Crystal & Space group & Method & Remark & Formation enthalpy [eV/atom] \\
\hline
rhombohedral Fe$_{2}$GaAsO$_{6}$ & R3, rhombohedral & PBE+U & - & -1.69 \\
monoclinic TaSn$_{3}$S$_{3}$Se$_{5}$ & Pm, monoclinic & rev-vdW-DF2 & - & -0.52 \\
Mn4RuGe & Cmmm & GGA-PBEsol & doubtful & -0.02 \\
hexagonal MoCo$_{3}$B$_{2}$ & P6/mmm, hexagonal & PET-OMat-S (machine-learned potential) & - & -0.19 \\